Simulation summary

When BaCF [#12] is calculated with N12, the lowest ω_opt(Γ) (< 0 if imaginary) is 54.44 cm⁻¹.

We ran PET-OMat-S (machine-learned potential) on ordered InP0.5As0.25Sb0.25 [#156] and found that its lowest ω_opt(Γ) (< 0 if imaginary) is 25.93 cm⁻¹.

When MnFePt4Ga2 [#123] is calculated with r²SCAN, the lowest ω_opt(Γ) (< 0 if imaginary) is 60.34 cm⁻¹.

When CdO [Fm-3m] (+2.25% uniaxial strain along [001], other dimensions held) is calculated with PET-OMAD-S (machine-learned potential), the lowest ω_opt(Γ) (< 0 if imaginary) is 202.3 cm⁻¹.

We ran PBEsol on Hf5C4O [R-3m] and found that its lowest ω_opt(Γ) (< 0 if imaginary) is 65.83 cm⁻¹.

We ran r2SCAN+D3(BJ) on C2As2F12N2Te4 [P21/c] and found that its lowest ω_opt(Γ) (< 0 if imaginary) is 19.18 cm⁻¹.

When Pt4In3Tl [#69] is calculated with r²SCAN, the lowest ω_opt(Γ) (< 0 if imaginary) is 23.40 cm⁻¹.

We ran HSE06 on Y3Tl [Pm-3m] (-1.5% biaxial strain in the (111) plane) and found that its lowest ω_opt(Γ) (< 0 if imaginary) is 78.10 cm⁻¹.

We ran PBEsol on Cd5CrNi2O8 [#123] and found that its lowest ω_opt(Γ) (< 0 if imaginary) is -147.3 cm⁻¹.

We ran PET-OMat-S (machine-learned potential) on CoAl4Ni2Cu [#99] and found that its lowest ω_opt(Γ) (< 0 if imaginary) is 109.2 cm⁻¹.

When carbon dioxide [#136] (at a pressure of 1 GPa) is calculated with LDA, the lowest ω_opt(Γ) (< 0 if imaginary) is 144.0 cm⁻¹.

We ran r²SCAN on lanthanum copper oxyselenide [#129] and found that its lowest ω_opt(Γ) (< 0 if imaginary) is 41.85 cm⁻¹, its mean electronic dielectric constant ε∞ is 7.141 and its long-wavelength refractive index n∞ averaged over polarisation directions is 2.672.

When ordered YTa0.5Nb0.5O4 [#3] is calculated with SevenNet-l3i5 (machine-learned potential), the lowest ω_opt(Γ) (< 0 if imaginary) is 112.6 cm⁻¹.

When V2CoIrSi2 [P-4m2] is calculated with PBEsol, the lowest ω_opt(Γ) (< 0 if imaginary) is 98.54 cm⁻¹.

We ran SevenNet-l3i5 (machine-learned potential) on Au2Ag3 [#139] and found that its lowest ω_opt(Γ) (< 0 if imaginary) is 41.61 cm⁻¹.

When Ni8As2P [C2/m] is calculated with MACE-MPA-0 (machine-learned potential), the lowest ω_opt(Γ) (< 0 if imaginary) is 27.72 cm⁻¹.